Calculated properties

Y3MgPt12 intermetallic in P4/mmm, No. 123 by r2SCAN → calculated Eg 0.00 eV
SrCaAsCl in R3m, No. 160 by HSE06 → calculated Eg 2.05 eV
MgAl2Te3Se in P1, No. 1 by HSE06 → calculated Eg 2.94 eV
RbUReO6 (rubidium uranium rhenium oxide) in Imm2, No. 44 by r²SCAN+U → calculated Eg 0.13 eV